DFT results

When dolomite (calcium magnesium carbonate) (temperature: 300) is calculated with HSE06, the κ_ph at 300 K along the most thermally conductive direction, from the BTE at the HSE06 level is 7.37 W/(m K), the direction-averaged LTC in the isotopically pure limit at 300 K (phonon BTE at the HSE06 level) is 7.01 W/(m K), the relative weight of the four-phonon channel in the scattering of phonons that carry heat, from HSE06-based Boltzmann transport at 300 K is 14.5 %, the Λ_50 at 300 K (phonon BTE, HSE06) is 16.4 nm, the lattice thermal conductivity along the a axis at 300 K from the Boltzmann transport equation with HSE06 is 7.37 W/(m K) and the HSE06-BTE κ_l ∥ b at 300 K is 7.37 W/(m K). As measured, it has a thermal conductivity of 4.7 W/(m K) (dolomite, single crystal, in the basal plane, 298 K).
We ran HSE06 on δ-yttrium sulfide and found that its κ_ph at 300 K along the most thermally conductive direction, from the BTE at the HSE06 level is 4.14 W/(m K).
We ran HSE06+D3 on TlPt2S3 in P-3m1 (temperature: 300) and found that its κ_ph at 300 K along the most thermally conductive direction, from the BTE at the HSE06 level is 4.32 W/(m K), its direction-averaged LTC in the isotopically pure limit at 300 K (phonon BTE at the HSE06 level) is 3.26 W/(m K), its relative weight of the four-phonon channel in the scattering of phonons that carry heat, from HSE06-based Boltzmann transport at 300 K is 8.1 %, its Λ_50 at 300 K (phonon BTE, HSE06) is 22.0 nm, its lattice thermal conductivity along the a axis at 300 K from the Boltzmann transport equation with HSE06 is 4.32 W/(m K) and its HSE06-BTE κ_l ∥ b at 300 K is 4.32 W/(m K).
When stannite CuZn2GaSe4 in I-42m (temperature: 300) is calculated with HSE06, the κ_ph at 300 K along the most thermally conductive direction, from the BTE at the HSE06 level is 9.26 W/(m K), the direction-averaged LTC in the isotopically pure limit at 300 K (phonon BTE at the HSE06 level) is 8.63 W/(m K), the relative weight of the four-phonon channel in the scattering of phonons that carry heat, from HSE06-based Boltzmann transport at 300 K is 12.9 %, the Λ_50 at 300 K (phonon BTE, HSE06) is 133.6 nm, the lattice thermal conductivity along the a axis at 300 K from the Boltzmann transport equation with HSE06 is 8.12 W/(m K) and the HSE06-BTE κ_l ∥ b at 300 K is 8.12 W/(m K).
We ran HSE06 on Ruddlesden–Popper Sr₃Ti₂O₇ in I4/mmm (temperature: 300) and found that its κ_ph at 300 K along the most thermally conductive direction, from the BTE at the HSE06 level is 5.35 W/(m K), its direction-averaged LTC in the isotopically pure limit at 300 K (phonon BTE at the HSE06 level) is 4.45 W/(m K), its relative weight of the four-phonon channel in the scattering of phonons that carry heat, from HSE06-based Boltzmann transport at 300 K is 15.9 %, its Λ_50 at 300 K (phonon BTE, HSE06) is 2.8 nm, its lattice thermal conductivity along the a axis at 300 K from the Boltzmann transport equation with HSE06 is 5.35 W/(m K) and its HSE06-BTE κ_l ∥ b at 300 K is 5.35 W/(m K).
We ran HSE06 on Ba₂ZnSb₂ in Ibam and found that its κ_ph at 300 K along the most thermally conductive direction, from the BTE at the HSE06 level is 1.55 W/(m K).
When AlN in F-43m is calculated with HSE06, the κ_ph at 300 K along the most thermally conductive direction, from the BTE at the HSE06 level is 313.63 W/(m K) and the relative increase in HSE06 κ_ph at T = 300 K with all elements monoisotopic is 0.1 %.
We ran HSE06 on Sr3As4 in Fdd2 and found that its κ_ph at 300 K along the most thermally conductive direction, from the BTE at the HSE06 level is 1.56 W/(m K).
We ran HSE06 on perovskite neodymium gallate and found that its κ_ph at 300 K along the most thermally conductive direction, from the BTE at the HSE06 level is 6.89 W/(m K).
We ran HSE06 on Sr₅Ag₂O₈ in I4/mmm (temperature: 300) and found that its κ_ph at 300 K along the most thermally conductive direction, from the BTE at the HSE06 level is 4.52 W/(m K), its direction-averaged LTC in the isotopically pure limit at 300 K (phonon BTE at the HSE06 level) is 4.02 W/(m K), its relative weight of the four-phonon channel in the scattering of phonons that carry heat, from HSE06-based Boltzmann transport at 300 K is 10.3 %, its Λ_50 at 300 K (phonon BTE, HSE06) is 12.1 nm, its lattice thermal conductivity along the a axis at 300 K from the Boltzmann transport equation with HSE06 is 3.76 W/(m K) and its HSE06-BTE κ_l ∥ b at 300 K is 3.76 W/(m K).
When zinc silicate phase II (temperature: 300) is calculated with HSE06, the κ_ph at 300 K along the most thermally conductive direction, from the BTE at the HSE06 level is 12.85 W/(m K), the direction-averaged LTC in the isotopically pure limit at 300 K (phonon BTE at the HSE06 level) is 12.79 W/(m K), the relative weight of the four-phonon channel in the scattering of phonons that carry heat, from HSE06-based Boltzmann transport at 300 K is 5.7 %, the Λ_50 at 300 K (phonon BTE, HSE06) is 105.2 nm, the lattice thermal conductivity along the a axis at 300 K from the Boltzmann transport equation with HSE06 is 12.29 W/(m K) and the HSE06-BTE κ_l ∥ b at 300 K is 12.29 W/(m K).
When TiSn₂O₄ in P4₂/mbc (temperature: 300) is calculated with HSE06, the κ_ph at 300 K along the most thermally conductive direction, from the BTE at the HSE06 level is 4.55 W/(m K), the direction-averaged LTC in the isotopically pure limit at 300 K (phonon BTE at the HSE06 level) is 2.49 W/(m K), the relative weight of the four-phonon channel in the scattering of phonons that carry heat, from HSE06-based Boltzmann transport at 300 K is 16.0 %, the Λ_50 at 300 K (phonon BTE, HSE06) is 11.0 nm, the lattice thermal conductivity along the a axis at 300 K from the Boltzmann transport equation with HSE06 is 1.42 W/(m K) and the HSE06-BTE κ_l ∥ b at 300 K is 1.42 W/(m K).
When NdZnAsO in P4/nmm is calculated with HSE06, the κ_ph at 300 K along the most thermally conductive direction, from the BTE at the HSE06 level is 7.89 W/(m K).
When AgZnGaTe₃ in Cm is calculated with HSE06, the κ_ph at 300 K along the most thermally conductive direction, from the BTE at the HSE06 level is 3.65 W/(m K).
When strontium zinc oxide in Pnma is calculated with HSE06, the κ_ph at 300 K along the most thermally conductive direction, from the BTE at the HSE06 level is 6.20 W/(m K).
When T2-MgAl₂C₂ (temperature: 300) is calculated with HSE06, the κ_ph at 300 K along the most thermally conductive direction, from the BTE at the HSE06 level is 22.68 W/(m K), the direction-averaged LTC in the isotopically pure limit at 300 K (phonon BTE at the HSE06 level) is 20.64 W/(m K), the relative weight of the four-phonon channel in the scattering of phonons that carry heat, from HSE06-based Boltzmann transport at 300 K is 7.6 %, the Λ_50 at 300 K (phonon BTE, HSE06) is 30.1 nm, the lattice thermal conductivity along the a axis at 300 K from the Boltzmann transport equation with HSE06 is 22.68 W/(m K) and the HSE06-BTE κ_l ∥ b at 300 K is 22.68 W/(m K).
When Cu2CoSiO5 in C2/c (temperature: 300, grain: 50) is calculated with HSE06 (remark: without scattering by spins), the κ_ph at 300 K along the most thermally conductive direction, from the BTE at the HSE06 level is 2.41 W/(m K), the direction-averaged LTC in the isotopically pure limit at 300 K (phonon BTE at the HSE06 level) is 1.63 W/(m K), the lattice thermal conductivity along the a axis at 300 K from the Boltzmann transport equation with HSE06 is 1.40 W/(m K), the HSE06-BTE κ_l ∥ b at 300 K is 1.06 W/(m K) and the lattice part of the thermal conductivity parallel to c at 300 K (Boltzmann transport theory, HSE06 hybrid DFT) is 2.23 W/(m K).
When Ba₂ScSbO₆ in Fm3̄m (temperature: 300) is calculated with HSE06, the κ_ph at 300 K along the most thermally conductive direction, from the BTE at the HSE06 level is 8.32 W/(m K), the direction-averaged LTC in the isotopically pure limit at 300 K (phonon BTE at the HSE06 level) is 8.36 W/(m K), the relative weight of the four-phonon channel in the scattering of phonons that carry heat, from HSE06-based Boltzmann transport at 300 K is 7.8 %, the Λ_50 at 300 K (phonon BTE, HSE06) is 51.0 nm, the lattice thermal conductivity along the a axis at 300 K from the Boltzmann transport equation with HSE06 is 8.32 W/(m K) and the HSE06-BTE κ_l ∥ b at 300 K is 8.32 W/(m K).
We ran HSE06 on Cu₂HgIn₂S₅ in Cm (temperature: 300) and found that its κ_ph at 300 K along the most thermally conductive direction, from the BTE at the HSE06 level is 2.33 W/(m K), its direction-averaged LTC in the isotopically pure limit at 300 K (phonon BTE at the HSE06 level) is 1.88 W/(m K), its relative weight of the four-phonon channel in the scattering of phonons that carry heat, from HSE06-based Boltzmann transport at 300 K is 27.6 %, its Λ_50 at 300 K (phonon BTE, HSE06) is 58.6 nm, its lattice thermal conductivity along the a axis at 300 K from the Boltzmann transport equation with HSE06 is 1.58 W/(m K) and its HSE06-BTE κ_l ∥ b at 300 K is 2.33 W/(m K).
We ran HSE06 on Pd6Ag2S in Fm-3m (temperature: 300) (remark: without scattering by electrons; metallic, and in good metals electrons carry most of the heat; the lattice part leaves out scattering by electrons, so may be too high) and found that its κ_ph at 300 K along the most thermally conductive direction, from the BTE at the HSE06 level is 2.05 W/(m K), its direction-averaged LTC in the isotopically pure limit at 300 K (phonon BTE at the HSE06 level) is 2.07 W/(m K), its lattice thermal conductivity along the a axis at 300 K from the Boltzmann transport equation with HSE06 is 2.05 W/(m K), its HSE06-BTE κ_l ∥ b at 300 K is 2.05 W/(m K) and its lattice part of the thermal conductivity parallel to c at 300 K (Boltzmann transport theory, HSE06 hybrid DFT) is 2.05 W/(m K).
When Mg2SnGeN4 in Pmn21 is calculated with HSE06, the κ_ph at 300 K along the most thermally conductive direction, from the BTE at the HSE06 level is 61.08 W/(m K).
We ran HSE06 on CaGe(BO₃)₂ in R3̄ and found that its κ_ph at 300 K along the most thermally conductive direction, from the BTE at the HSE06 level is 15.04 W/(m K).
When La4O4Se2S in Amm2 is calculated with HSE06, the κ_ph at 300 K along the most thermally conductive direction, from the BTE at the HSE06 level is 5.26 W/(m K).
We ran HSE06 on Zn₂AlO₂N in Cmc2₁ and found that its κ_ph at 300 K along the most thermally conductive direction, from the BTE at the HSE06 level is 26.83 W/(m K).